Within r2SCAN+rVV10, Cs2LiAsS4 (space group Cmc2_1, orthorhombic) is found to have an energy spacing of the two uppermost valence bands of 0.00 eV.